DFT results

Experimentally, W2ZrO8 (P213) has a band gap of 4.0 eV (powder). W₂ZrO₈ (P3̄m1, no. 164) was studied in r²SCAN, where its calculated band-gap energy equals 4.01 eV.